Crystal	Space group	Method	κ_lat at 300 K from Slack's equation [W/m-K]
RbAg₃Se₂	C2/m	Slack's formula on r²SCAN+rVV10's elastic constants	0.7
RbCuSb₂Te₄	Cmcm	Slack's formula on r²SCAN's elastic constants	0.6
Cu₂ZnGeS₄ (CZGeS)	P4̄2c	Slack's formula on r²SCAN's elastic constants	3.1
RbLuMg₃Se₅	P6₃mc	Slack's formula on r²SCAN+rVV10's elastic constants	1.0
RbScTiO4	P21/m	Slack's formula on r²SCAN+rVV10's elastic constants	2.7